Computed values

transition-state theory on optB88-vdW//r²SCAN+rVV10 gives ethanethiol adsorbed on methylated a-SiO₂ (SiOCH model) with 2.8 Si-CH₃ and 1.4 OH per nm² (1.45 nm² slab cell, gas phase at 10 Pa) (remark: not checked against measurements; one patch of a glass that a learned potential made; the slab may have a lower form) a common logarithm of the fraction of sites occupied by the intact molecule at equilibrium at 250 °C, disregarding reactions of -5.2.
transition-state theory on HSE06-D3(BJ)//r²SCAN+rVV10 predicts that RuO4 adsorbed on a full inhibitor layer of pivalic acid (bound by tBuCOOH + NH2* → C5H9O2* + NH3; 3.4 per nm²) on amorphous Si₃N₄ with surface densities of 4.3 NH₂ and 4.3 NH per nm² (1.16 nm² slab cell, gas phase at 10 Pa) (remark: not checked against measurements; its electronic state is in doubt; one patch of a glass that a learned potential made; the slab has a lower form; with estimated vibrations) has a common logarithm of the fraction of sites occupied by the intact molecule at equilibrium at 250 °C, disregarding reactions of -9.4.
transition-state theory on rev-vdW-DF2//r²SCAN+rVV10 predicts that MoO2Cl2 adsorbed on a full inhibitor layer of 3-hexyne (bound by hexyne → C6H9* + ½ H2; 3.4 per nm²) on pristine W(110) (1.48 nm² slab cell, gas phase at 10 Pa) (remark: not checked against measurements; with estimated vibrations) has a common logarithm of the fraction of sites occupied by the intact molecule at equilibrium at 400 °C, disregarding reactions of -9.5.
transition-state theory on rev-vdW-DF2//r²SCAN+rVV10 predicts that bis(cyclopentadienyl)ruthenium adsorbed on a full inhibitor layer of butanal (bound by butanal → C4H7O* + ½ H2; 3.8 per nm²), less one molecule per cell, on pristine Ru(0001) (1.57 nm² slab cell, gas phase at 10 Pa) (remark: not checked against measurements; with estimated vibrations) has a common logarithm of the fraction of sites occupied by the intact molecule at equilibrium at 250 °C, disregarding reactions of -5.7.